{"compound": "amorphous oxide with a metal composition of In:Ga:Zn = 3:1:2", "system": "Zn atom (bonded to 4 O and 1 H; to 4 O without the defect; 1.82 Å from the defect) at interstitial H (charge -1; as H on metal; nearest metals In at 1.8 Å, Zn at 1.8 Å, In at 2.8 Å, Zn at 2.8 Å and Zn at 3.0 Å)", "method": "DFT (r2SCAN)", "remark": "not checked against measurements; a learned potential made the glass; usually not the lowest form at this charge; includes a lasting rearrangement of the glass; without the cell's charged background, about 0.2 eV higher per unit of positive charge; with the core hole its sign may differ", "initial-state contribution to the Zn 1s binding energy shift from the average over Zn atoms in the defect-free film [eV]": 0.15, "initial-state Zn 1s core-level binding energy shift relative to the same atom in the defect-free structure [eV]": 0.26}
{"compound": "regular Si-O bond near the interface of HfO2/SiO2 on Si(001)", "system": "1.7 Å into the amorphous SiO2 from interface 1, the upper (001) face of Si against SiO2, total charge 0, reaction: among the atoms of Si-O + H2, a step that breaks Hf-H and H-H and forms O-H and Si-H", "method": "RPBE", "remark": "one path at one site in one model; a more direct path may be much lower; not checked against measurements", "energy barrier from the initial state to the transition state [eV]": 2.89, "activation energy for the reverse reaction, Ea,r [eV]": 0.90}
{"compound": "single gas-phase pair of neutral I and Bi atoms", "system": "lowest electronic state found, the interaction energy over the bare nuclei's repulsion", "method": "scalar-relativistic r2SCAN", "remark": "not checked against measurements", "V(r)/[Z₁Z₂e²/(4πε₀r)] at a separation of 0.4 Å": 0.0589, "V(r)/[Z₁Z₂e²/(4πε₀r)] at a separation of 0.45 Å": 0.0467, "V(r)/[Z₁Z₂e²/(4πε₀r)] at a separation of 0.5 Å": 0.0378, "V(r)/[Z₁Z₂e²/(4πε₀r)] at a separation of 0.6 Å": 0.0256, "V(r)/[Z₁Z₂e²/(4πε₀r)] at a separation of 0.7 Å": 0.0175, "V(r)/[Z₁Z₂e²/(4πε₀r)] at a separation of 0.8 Å": 0.0123}
{"compound": "one N adatom on a bare (001)-oriented surface of the tetragonal W2N polymorph with the β-Mo2N crystal structure", "method": "transition-state theory on r2SCAN+rVV10 with rev-vdW-DF2's prefactor", "remark": "this method missed its lab check on barriers; the adatom is metastable, as it's lower once it enters or rearranges the surface; the slab's magnetism may be an artefact; the surface is metastable, as it has a lower form", "adatom hop rate per path along the second-easiest diffusion direction at 25 °C [s⁻¹]": 1.1e-06, "adatom hop rate per path along the second-easiest diffusion direction at 100 °C [s⁻¹]": 0.0073, "adatom hop rate per path along the second-easiest diffusion direction at 250 °C [s⁻¹]": 170, "adatom hop rate per path along the second-easiest diffusion direction at 400 °C [s⁻¹]": 43000}
{"compound": "the gas-phase dissociative ionization e⁻ + TeEtF → TeEt + F⁺ + 2 e⁻", "method": "B2GP-PLYP-D3(BJ)//ωB97X-D3(BJ)", "remark": "not checked against measurements", "thermodynamic threshold energy at 0 K [eV]": 20.88}
{"compound": "gas-phase ligand-exchange intermediate (reactants TaBr5 + Al(CH3)2Cl, products TaBr4Cl + Al(CH3)2Br)", "system": "singlet, with both the old and the new bonds", "method": "PW6B95-D3(BJ)//ωB97X-D3(BJ)", "remark": "not checked against measurements", "relative enthalpy at 298 K (vs. separated reactants) [kJ mol⁻¹]": -99.7}
{"compound": "diamond cubic Si", "space_group": "Fd-3m", "system": "Pt(Si)–C(Si) center, charge -1, spin 1/2, about Cs symmetry, nucleus: C with 3 Si at 1.93 Å and 1 Pt at 2.19 Å, part of the defect, 2.19 Å from the atom with the most spin", "method": "hybrid DFT (HSE06)", "isotropic ¹³C hyperfine coupling constant [MHz]": -5.88, "b(¹³C) (where A∥ = a + 2b) [MHz]": 2.35, "spin-up minus spin-down electron count in the atom's Voronoi cell [electrons]": 0.023, "s-orbital spin population in the atom's PAW sphere [electrons]": -0.001, "local p-channel spin population (PAW-sphere projection) [electrons]": 0.004}
{"compound": "dissociation of C5F10O into (CF3)2CFC(O)CF2 and F in the gas phase", "system": "parent molecule: perfluoro(3-methyl-2-butanone)", "method": "B2GP-PLYP-D3(BJ)//ωB97X-D3(BJ)", "remark": "not checked against measurements", "BDE at 0 K [eV]": 4.77}
{"compound": "Fe", "space_group": "Im-3m", "method": "DFT-PBEsol", "atomic magnetic moment of Fe [μB]": 2.10}
{"compound": "single gas-phase pair of neutral Ba and Lu atoms", "system": "lowest electronic state found, head-on collision, by centre-of-mass energy", "method": "scalar-relativistic LDA", "remark": "not checked against measurements", "distance of closest approach at 1 eV [angstrom]": 2.310, "distance of closest approach at 3 eV [angstrom]": 2.130, "distance of closest approach at 10 eV [angstrom]": 1.851, "distance of closest approach at 30 eV [angstrom]": 1.570, "distance of closest approach at 100 eV [angstrom]": 1.261, "distance of closest approach at 300 eV [angstrom]": 0.996}
{"compound": "gaseous MnBr(CO)2", "system": "name: bromodicarbonylmanganese", "method": "ωB97M-V//ωB97X-D3(BJ)", "proportion of Mn 3d character in the vertically ionised molecular orbital [%]": 47, "proportion of C 2p character in the vertically ionised molecular orbital [%]": 28, "proportion of O 2p character in the vertically ionised molecular orbital [%]": 17, "RMS radius of the vertically ionized orbital [angstrom]": 1.8}
{"compound": "second transition state for Si–O bond cleavage in Si(OH)3-OSiH3 (SiO2 cluster model) by H2SO4 in aqueous solution", "system": "3 further explicit waters, etchant at 1 mol/L, its parts already together, associative path; at this point: Si-O breaks", "method": "ωB97M-V/SMD//B3LYP-D4", "WBI(Si–O_leaving)": 0.18, "IAO charge on the central Si atom [e]": 1.91, "net atomic charge of the leaving O from IAO population analysis [e]": -0.86}
{"compound": "low-density non-crystalline InGaZnO4 (mass density 4.75 g/cm³)", "system": "Ga atom (bonded to 4 O at 1.81 to 1.88 Å), defect-free, quenched sample 5", "method": "LAK on r2SCAN geometries", "remark": "such values missed their lab check; a learned potential made the glass", "nuclear quadrupole coupling constant C_Q of ⁷¹Ga [MHz]": 16.8}
{"compound": "the gas-phase reaction Ti(CH2SiMe3)(NMe2)3 → Ti(NMe2)3 + CH2SiMe3", "method": "ωB97M(2)//PBE0-D3(BJ)", "reaction enthalpy for bond cleavage at 298 K [kJ mol⁻¹]": 293.4}
{"compound": "substitutional Ru on Si sites at the (110) twin boundary of MnP-type NiSi", "system": "substituting for Si 0.2 Å from the boundary plane, one solute atom per 0.68 nm²", "method": "DFT (r2SCAN)", "remark": "not checked against measurements; the solute relaxes over 1 Å off that site", "segregation energy E_seg (zero: solute substituting in bulk NiSi, negative: bound) [eV]": -0.82}
{"compound": "amorphous Al2O3 with 7.2 OH per nm²", "system": "reaction O-[C4H12NSi]* + AlMe3 → O-AlMe2* + [C4H12NSi]Me (AlMe3 = trimethylaluminium) at a full inhibitor layer of bis(dimethylamino)dimethylsilane (bound by SiMe2(NMe2)2 + H* → SiC4H12N* + C2H7N; 1.8 per nm²), less one molecule per cell,, 1.11 nm² cell", "method": "r2SCAN+rVV10", "remark": "not checked against measurements; from a constrained structure, not a true saddle; one patch of a glass that a learned potential made; other bonds change too; the slab has a lower form", "ETS − E(separated reactants) [eV]": -0.45, "ETS − EIS, with the adsorbed state as initial state (IS) [eV]": 1.36}
{"compound": "cubic Y2O3", "space_group": "Ia-3", "system": "V(O)–V(O) center, charge -1, spin 1/2, about C2 symmetry, nucleus: Y with 6 O at 2.24 to 2.38 Å, 3.95 Å from the atom with the most spin, mean of 2 alike", "method": "r2SCAN on HSE06 geometries", "remark": "hardly checked against measurements for such a metal; the orbital term is left out, and may be large; the isotropic part lacks core polarization", "⁸⁹Y isotropic hyperfine coupling constant [MHz]": -1.31, "⁸⁹Y uniaxial hyperfine constant (A∥ − a_iso)/2 [MHz]": -1.21}
{"compound": "H at an interstitial site in amorphous In-Ga oxide (In:Ga = 1:5 at. ratio)", "system": "180-atom sample no. 4", "method": "hybrid DFT (HSE06)", "remark": "a learned potential made the glass; not checked against measurements; the RPA puts such levels lower in energy", "energy below the CB edge at which the formation energies of the most stable +1 site and the most stable -1 site cross (hydride only for charge -1) [eV]": -0.27, "energy separation EC − ET for the +1/-1 transition between the lowest-energy sites of the two charge states [eV]": -0.19}
{"compound": "amorphous Ga2O3", "system": "Ga atom (with a share of the trapped electrons; neighbours O at 1.90, 1.91 and 1.92 Å; nearest metal Ga at 2.41 Å; 1.71 Å from the defect) at an O vacancy holding one H (charge -1; as H on metal; the missing O was bonded to 3 Ga; nearest metals Ga at 1.7 Å, Ga at 1.9 Å, Ga at 2.3 Å, Ga at 3.4 Å and Ga at 3.6 Å)", "method": "HSE06 ΔSCF on r2SCAN geometries", "remark": "not checked against measurements; a learned potential made the glass; metals trap two of the electrons, and in HSE06 such forms are almost never as stable as charge +1; without the cell's charged background, about 0.2 eV higher per unit of positive charge", "Ga 2p BE shift vs. mean Ga BE of the defect-free film [eV]": -0.54}
{"compound": "Pt_6 on clean monoclinic HfO2(-111)", "system": "lowest form found, unreacted with the surface", "method": "DFT-PBEsol", "remark": "the same calculation in r2SCAN+rVV10 missed its lab check; rests on an intact structure that is metastable against reacting with the surface; the program warned about an electronic state", "binding energy per atom relative to free atoms (positive = bound) [eV]": 4.75}
{"compound": "surface reaction CH2_ads → CH_ads + H_ads on single-crystal Pt(111)", "method": "rev-vdW-DF2", "carbon-hydrogen distance in the activated complex (bond being broken) [angstrom]": 1.35, "magnitude of the imaginary vibrational wavenumber at the saddle point, slab kept rigid [1/cm]": 371, "transition-state net Bader charge of the adsorbate [e]": -0.10, "ZPE(TS) − ZPE(reactant state) [eV]": -0.12}
{"compound": "bare Mo(110) slab", "system": "tetrakis(dimethylamido)hafnium adsorbed on a full inhibitor layer of pyridine (bound by pyridine → C5H4N* + ½ H2; 4.6 per nm²), 1.54 nm² cell", "method": "r2SCAN+rVV10", "nearest-neighbour distance from the molecule's Hf to inhibitor H [angstrom]": 3.06, "height of the precursor Hf atom above the topmost heavy atom of the undisturbed layer [angstrom]": 3.4, "sum of the Bader net atomic charges over the adsorbed molecule [e]": 0.02}
{"compound": "amorphous HfO2 between TaN(001) electrodes", "system": "model's 9 Ta atoms bonded to six N and one Ta in the electrode in a stack", "method": "PBEsol on r2SCAN geometries", "remark": "atoms' shifts narrowly missed their lab check; one small model of the interface", "mean ΔEB(Ta 4f) (initial state, relative to the electrode-interior mean) [eV]": -0.21, "lowest Ta 4f binding energy shift in the initial-state approximation, relative to the average binding energy in the electrode interior [eV]": -0.38, "highest Ta 4f binding energy shift in the initial-state approximation, relative to the average binding energy in the electrode interior [eV]": -0.02}
{"compound": "SOCl2 on α-quartz SiO2(0001) with 9.7 geminal silanols per nm²", "system": "coverage 0.70 per nm², intact", "method": "ωB97M-V//r2SCAN+rVV10", "remark": "the same calculation in r2SCAN+rVV10 missed its lab check", "adsorption energy (negative if bound) [eV]": -0.41}
{"compound": "amorphous In-Ga-Zn oxide (In:Ga:Zn = 1:3:2)", "system": "Ga atom (bonded to 4 O; 3.32 Å from the defect) at an O vacancy holding one H (charge +1; as H on metal; the missing O was bonded to 2 Ga and 1 Zn; nearest metals Ga at 1.7 Å, Zn at 1.9 Å, Ga at 2.1 Å, Ga at 2.9 Å and In at 3.5 Å)", "method": "DFT (r2SCAN)", "remark": "such values missed their lab check; a learned potential made the glass", "nuclear quadrupole coupling constant C_Q of ⁷¹Ga [MHz]": 16.9, "quadrupole asymmetry parameter η": 0.52}
{"compound": "interstitial H atom in the vicinity of the a-SiO2/a-InGaZnO4 interface", "system": "1.9 Å into the amorphous InGaZnO4 from interface 2, bonded to 1 O at charge +1, bonded to 1 O at charge -1", "method": "hybrid DFT (HSE06)", "remark": "one site in one model; the H stays a proton, with its electrons on the stack's own atoms", "M_tot (spin) for charge state -1 [μ_B]": 0.00, "d(H–O), shortest bond of the H atom, q = -1 [angstrom]": 0.994, "atomic charge of H in the intrinsic atomic orbital basis, charge state -1 [e]": 0.38}
{"compound": "Al(C2H5)2(acac) adsorbed on Al/Sc-terminated Al3Sc(111)", "system": "acac: acetylacetonate", "method": "optB88-vdW//rev-vdW-DF2", "remark": "the same calculation in rev-vdW-DF2 missed its lab check on binding energies", "Gibbs free energy change on adsorption (harmonic) at 200 °C and 10 Pa [eV]": -0.01, "Gibbs free energy change on adsorption (harmonic) at 300 °C and 10 Pa [eV]": 0.32, "Gibbs free energy change on adsorption (harmonic) at 400 °C and 10 Pa [eV]": 0.65}
{"compound": "WOF3 on the (110) surface of tungsten", "method": "optB88-vdW//rev-vdW-DF2", "remark": "the same calculation in rev-vdW-DF2 missed its lab check on binding energies", "Gibbs free energy change on adsorption (harmonic) at 200 °C and 10 Pa [eV]": -3.07, "Gibbs free energy change on adsorption (harmonic) at 300 °C and 10 Pa [eV]": -2.76, "Gibbs free energy change on adsorption (harmonic) at 400 °C and 10 Pa [eV]": -2.46}
{"compound": "HfF4 (100) surface", "system": "reaction Hf(HCOO)* + 3 F* → Hf vacancy + HfF3(HCOO)(g) at a top Hf atom (originally bonded to 6 F), 1.52 nm² cell", "method": "r2SCAN+rVV10", "remark": "not checked against measurements", "energy to desorb the etch product [eV]": 4.35}
{"compound": "carbon ad-atom on a free-standing single sheet of hexagonal BN", "method": "hybrid DFT (HSE06)", "remark": "not checked against measurements", "formation energy when neutral (from graphite) [eV]": 6.80}
{"compound": "single gas-phase pair of neutral Ga and In atoms", "system": "lowest electronic state found, the interaction energy over the bare nuclei's repulsion", "method": "scalar-relativistic r2SCAN", "remark": "not checked against measurements", "V(r)/[Z₁Z₂e²/(4πε₀r)] at a separation of 0.7 Å": 0.0226, "V(r)/[Z₁Z₂e²/(4πε₀r)] at a separation of 0.8 Å": 0.0160, "V(r)/[Z₁Z₂e²/(4πε₀r)] at a separation of 0.9 Å": 0.0114, "V(r)/[Z₁Z₂e²/(4πε₀r)] at a separation of 1 Å": 0.00787, "V(r)/[Z₁Z₂e²/(4πε₀r)] at a separation of 1.1 Å": 0.00538, "V(r)/[Z₁Z₂e²/(4πε₀r)] at a separation of 1.2 Å": 0.00369}
{"compound": "gas-phase reaction SiH2(NH3) → SiH2 + NH3", "method": "a collision-limit estimate on ωB97M(2)//PBE0-D3(BJ)", "remark": "not checked against measurements", "log10 of the upper limit to the high-pressure-limit rate constant (s⁻¹) at 200 °C": 4.9, "log10 of the upper limit to the high-pressure-limit rate constant (s⁻¹) at 300 °C": 7.0, "log10 of the upper limit to the high-pressure-limit rate constant (s⁻¹) at 400 °C": 8.4}